Calculated properties

amorphous-SiO2/mostly crystalline HfO2 interface with a layer of cesium oxide
functional: r²SCAN
remark: a learned potential made the glass
thickness increase: 3.969 Å
energy per cation with respect to the bulk crystalline oxide: -1.587 eV

amorphous SiO2/largely crystalline HfO2 with an oxide layer of 75% P and 25% Ge
functional: r²SCAN
remark: a learned potential made the glass
thickness increase: 3.630 Å
energy per cation with respect to the bulk crystalline oxide: -0.499 eV